{"compound": "TS for the homogeneous vapor-phase exchange of ligands that converts NbI5 and AlH(CH3)2 into NbHI4 and Al(CH3)2I", "system": "singlet path, step 2 of 2", "method": "ωB97X-D3(BJ)", "r(Nb–I) of the scissile bond [Å]": 2.94, "Mayer bond order for the niobium–iodine bond that undergoes cleavage in the reaction": 0.67, "r(Al–H) of the scissile bond [Å]": 1.88, "Mayer bond order for the aluminum–hydrogen bond that undergoes cleavage in the reaction": 0.19, "Nb-H bond distance (bond that forms during the reaction) [Å]": 1.74, "Mayer bond order of the Nb–H bond formed in the reaction": 0.69}
{"compound": "TS for the homogeneous vapor-phase exchange of ligands that converts NbI5 and SiH2Cl2 into NbClI4 and SiH2ClI", "system": "singlet path", "method": "ωB97X-D3(BJ)", "breaking Nb–I bond length [Å]": 2.81, "Mayer bond order (MBO) of the Nb–I bond being broken": 0.81, "breaking Si–Cl bond length [Å]": 2.27, "Mayer bond order (MBO) of the Si–Cl bond being broken": 0.72, "d(Nb–Cl) of the forming bond [Å]": 2.62, "Mayer bond order of the incipient Nb···Cl bond": 0.56}